Calculated properties

Co2AuCu2In (space group P3m1); MACE-MPA-0 (machine-learned potential); volume: 14.2 Å³/atom
trigonal Cd2Mg4S5Se (space group P3m1), sheared by +4.5% between the [11-20] and [0001] axes; PBE0; calculated smallest direct gap: 2.970 eV
rhombohedral CaPdInGe (space group R3m); vdW-DF2; calculated band gap: 0.00 eV
tetragonal Nb3Zn2 (space group I4/mmm), in the unit cell of Nb3Au2; r2SCAN meta-GGA; mean distance to the nearest neighbour: 2.808 Å; mean distance from the Zn site to its 14 nearest neighbours: 3.045 Å
tetragonal Ni8Al (space group I4/mmm); DFT-LDA; net magnetic moment: 0.28 μB/atom
Cu4TeSe5 (space group I4/m); DFT (PBEsol); reflectance at 589 nm: 65.56 %; refractive index at 589 nm: 2.503; extinction coefficient at 589 nm: 4.099; refractive index at 193 nm: 1.269; extinction coefficient at 193 nm: 1.755
Au4Ge (space group I4/m), on the lattice of Au4Sn; HISS+SOC; calculated band gap: 0.00 eV
orthorhombic URe2 (space group Cmcm); HSE06 hybrid DFT; calculated band gap: 0.00 eV